Calculated properties

Compound & Symmetry & Case & Method & WF [eV] \\
\hline
HfTiS2Se2 & P2/m & sheet, 2 layers & PBE+D3(BJ) & 5.48 \\